DFT results

We ran r2SCAN+rVV10 on bismuth triselenide (Bi<sub>2</sub>Se<sub>3</sub>) in P2<sub>1</sub>2<sub>1</sub>2<sub>1</sub> and found that its Bi-s weight at the VB edge is 8 %.
When GdBiSe<sub>3</sub> in Pnma is calculated with r2SCAN+rVV10, the Bi-s weight at the VB edge is 15 %.
When BiCaNaF6 in P3, no. 143 is calculated with r2SCAN meta-GGA, the Bi-s weight at the VB edge is 24 %.
When BiZrF<sub>7</sub> in P2<sub>1</sub> is calculated with r2SCAN meta-GGA, the Bi-s weight at the VB edge is 27 %.